Computed values

* HfCp(NMe2)3 adsorbed on bare monoclinic ZrO2(-111), undissociated, 0.75 molecules/nm²: r2SCAN+rVV10 shortest bond from adsorbate C to surface Zr 2.88 Å, shortest bond from adsorbate Hf to surface O 2.17 Å, shortest bond from adsorbate N to surface Zr 2.33 Å, shortest bond from adsorbate H to surface Zr 2.34 Å, largest change in Hf-N bond length on adsorption 0.323 Å, largest change in Hf-C bond length on adsorption 0.061 Å
* adsorbate-free amorphous InGaZnO₄, etch step *In + *OH + HCl(g) → *In-Cl + H2O(g) (HCl turning OH into H2O, with its Cl going to In; once the site has reacted with 1 HCl), surface area of 1.16 nm² per cell: HSE06-D3(BJ)//r2SCAN+rVV10 (remark: not checked against measurements; one patch of a glass that a learned potential made; the reference surface relaxed to a lower form) adsorption energy before reaction (negative if bound) -0.63 eV
* Ni(111) slab with an Al(CH₃) adsorbate layer, in-plane cell area 0.85 nm²: rev-vdW-DF2 (remark: at best metastable in rev-vdW-DF2; lies above a mixture of thinner and denser layers in rev-vdW-DF2) work function (11.8 per nm²) 3.92 eV, mean Bader charge per adsorbate (11.8 per nm²) 1.01 e
* cerium-doped tetragonal-phase HfO₂ (P42/nmc), doping level 6.25% of cation sites, fully relaxed, single Hf₃₀Ce₂O₆₄ SQS: LDA shortest edge of the pseudocubic cell 5.025 Å, middle edge of the pseudocubic cell 5.030 Å, longest edge of the pseudocubic cell 5.114 Å